Calculated properties

Compound, Space group, Method, Calculated lowest direct bandgap [eV]
Cd3Be11Te14, P-4m2, DFT-HSE06, 2.33